Computed values

OH-terminated α-cristobalite SiO2(101) with 4.9 OH nm⁻² as single silanols, reaction O-H* + SiMe3(NHSiMe3) → O-SiMe2(NHSiMe3)* + CH4 (first ligand exchange), A_cell = 1.63 nm²
functional: HSE06-D3(BJ)//r2SCAN+rVV10 with a CCSD(T) cluster correction
remark: r2SCAN+rVV10 missed its lab check on barriers
intrinsic activation energy (adsorbed state to transition state): 2.05 eV
transition-state energy relative to the separated reactants: 1.03 eV
back-reaction barrier from the surface-bound products: 3.52 eV
overall barrier height including desorption, max(Ej − Ei) over all states i and later states j: 2.05 eV